Calculated properties

CoFeBrCl$_{4}$ (space group C2/m) by r²SCAN+U+rVV10 -> volume 29 Å³ per atom
K3GdAt6 (space group C2) by r²SCAN+rVV10 -> volume 49 Å³ per atom